Calculated properties

- WSeTe, sheet: PBE energy of formation -0.3 eV per atom